Calculated properties

Formula & Space group & System & Theory & Remark & Result & experimental value \\
\hline
In2PBi & No. 160 & cell parameters taken from In2PSb & r²SCAN & - & density of states within about 0.2 eV of the Fermi level 0.097 states/eV per atom & - \\
In2AlP2As & No. 156 & cell parameters taken from Ga2AlP2As & MS2 & - & hole mass (harmonic mean over directions) 0.247 m_e & - \\
rock-salt LiCl & Fm-3m & +2.4% biaxial strain in the (110) plane, other dimensions held & rSCAN & - & calculated band gap 6.88 eV & unstrained LiCl (rock salt, Fm-3m): band gap = 9.4 eV (mostly low-temperature values) \\
CdZnW2O8 & P2 & +3% biaxial strain in the (100) plane & GGA-PBEsol & doubtful & electron effective mass 2.17 m_e & - \\